crystal	space group	system	method	remark	²⁵Mg Fermi contact term a_iso [MHz]	axial component b of the ²⁵Mg hyperfine tensor (A_∥ = A_iso + 2b) [MHz]
magnesium monoxide (MgO)	Fm-3m, No. 225	F-F pair (F_O–F_O), charge +1, spin 1/2, about D2h symmetry, nucleus: Mg with 5 O at 2.04 to 2.10 Å and 1 F at 2.19 Å, 3.09 Å from the atom with the most spin, mean of 4 alike	PBEsol on HSE06 geometries	this charge is never the stable one; the isotropic part lacks core polarization	-11.2	-0.24